[ωB97X-D3(BJ)] the gas-phase oxidative addition IrCp + CH4 → IrH(CH3)Cp: relative entropy ΔS of the singlet TS in step 2 of 2 at 298 K and 1 bar (separated reactants as zero) = -149.9 J/(mol K), ΔE_ZPE (separated reactants → transition state of singlet step 2 of 2) = -0.7 kJ/mol
[transition-state theory on RPBE//r2SCAN+rVV10] clean GaSb (110), reaction AsH3(g) → AsH2* + H* (dissociative adsorption; AsH2 goes to the Ga atom and H to the Sb atom) at two bonded surface atoms (bare Ga and bare Sb), surface cell area 1.58 nm² (remark: r2SCAN+rVV10 missed its lab check on barriers): log10 of the reaction rate per free site in s⁻¹ from the gas at 1 Torr and 400 °C = -4.5, log10 of the reaction rate per free site in s⁻¹ from the gas at 1 Torr and 550 °C = -3.1, log10 of the reaction rate per free site in s⁻¹ from the gas at 1 Torr and 700 °C = -2.1
[rev-vdW-DF2] N2H4(ads) → NH2NH(ads) + H(ads) on acetylacetonate-covered Ru(10-15) (1.8 ligands/nm²), 1.69 nm² cell, acac: acetylacetonate (remark: this method missed its lab check on clean surfaces' barriers; the clean surface's cell may differ in width): change in transition-state energy from the clean surface, with both energies relative to the gas = -0.32 eV
[r2SCAN+rVV10//rev-vdW-DF2] elementary step (CH3)3CNH2* → CH3C(CH2)(CH3)NH2* + H* on C6H6-covered Mo(110) with 1.7 preadsorbed C6H6 per nm², 1.75 nm² surface supercell (remark: the same calculation in rev-vdW-DF2 missed its lab check on clean surfaces' barriers): activation energy (Ea) relative to the adsorbed reactant state = 0.57 eV
[rev-vdW-DF2] SiH2CH3 adsorbed on Si-terminated C54-TiSi2(111) precovered with 1.7 C6H6 per nm², 1.82 nm² cell: shortest Si_ads–Si_surf distance = 2.30 Å, shortest Si–Ti bond length between adsorbate and surface = 2.85 Å, shortest H–Ti bond length between adsorbate and surface = 1.96 Å, internal C-H bond length of the adsorbate = 1.10 Å, internal C-Si bond length of the adsorbate = 1.88 Å, longest Si-H bond length in the adsorbate = 1.57 Å
[LAK on r2SCAN+rVV10 geometries] 2H-phase MoSe2 (P63/mmc) with 2.08% Ge-for-Se substitution (dopant concentration 6.7×10²⁰ cm⁻³), periodically doped bulk layered solid, neutral dopants, cell held at the pristine r2SCAN+rVV10 size and shape, no spin-orbit interaction (remark: not checked against measurements): ΔEC on doping (host-core aligned) = 0.018 eV, CBM spectral weight = 96 %, germanium character of the conduction band edge = 0.1 %
[ωB97M-V//r2SCAN+rVV10] chlorinated monoclinic HfO2(-111), with 9.2 Cl per nm², reaction Hf(CF3COO)* + Cl* + CF3COOH(g) → Hf(CF3COO)2* + HCl(g) at a top Hf atom (originally bonded to 4 O and 3 Cl), 1.31 nm² cell (remark: not checked against measurements; includes the strain of a crowded layer; may include a rearrangement of the surface): ΔE of ligand uptake = -0.50 eV
[r²SCAN] In-Zn-O in the amorphous phase (In:Zn at. ratio 1:1), In atom (bonded to 6 O at 2.17 to 2.45 Å), quenched, defect-free, sample ID 5 (remark: such values missed their lab check, which had only other elements; a learned potential made the glass): ¹¹⁵In NMR quadrupolar coupling parameter C_Q = -119 MHz, η (EFG) = 0.88
[binary-encounter-Bethe (BEB) theory on G0W0 levels//ωB97X-D3(BJ)] gaseous SbHF, name: fluorohydridoantimony (remark: not checked against measurements): kiz (Maxwellian, Te = 2 eV) = 2.6e-16 m³/s, kiz (Maxwellian, Te = 3 eV) = 1.8e-15 m³/s, kiz (Maxwellian, Te = 5 eV) = 1e-14 m³/s, kiz (Maxwellian, Te = 10 eV) = 4.6e-14 m³/s
[r²SCAN] In-Zn-O in the amorphous phase (In:Zn at. ratio 1:3), O atom (bonded to 1 In and 3 Zn; 3.86 Å from the defect) at an O vacancy holding one H (charge -1; as H on metal; the missing O was bonded to 1 In and 3 Zn; nearest metals Zn at 1.3 Å, In at 2.0 Å, Zn at 2.1 Å, Zn at 2.3 Å and Zn at 3.1 Å) (remark: not checked against measurements; a learned potential made the glass; it may ionize in a larger cell; metals trap two of the electrons, and in HSE06 such forms are almost never as stable as charge +1; without the cell's charged background, about 0.2 eV higher per unit of positive charge; with the core hole its sign may differ): O 1s XPS binding energy shift (initial-state approximation) referenced to the mean of all O sites in the defect-free film = 0.09 eV, O 1s binding energy shift in the initial-state approximation, relative to the same atom without the defect = 0.03 eV
[r²SCAN] amorphous 3:2:1 indium-gallium-zinc oxide, O atom (bonded to 2 In and 1 Ga; to 3 In and 1 Ga without the defect; 2.89 Å from the defect) at interstitial H (charge +1; as a hydroxyl; nearest metals Ga at 2.4 Å, In at 2.5 Å, In at 2.8 Å, In at 2.9 Å and In at 3.0 Å) (remark: such values missed their lab check; a learned potential made the glass): ¹⁷O C_Q = 4.54 MHz, η (EFG) = 0.57
[GGA-PBEsol] Ge,Ti-codoped polar orthorhombic ZrO2 (Pca2₁) with 6.25% Ge and 6.25% Ti on the cation sites, stress-free, one Zr28Ge2Ti2O64 SQS, monodomain, 1 = long axis, 3 = polarization direction with fluorite as the nonpolar reference (remark: not checked against measurements): d33,f with in-plane substrate clamping, along c = -8.26 pm/V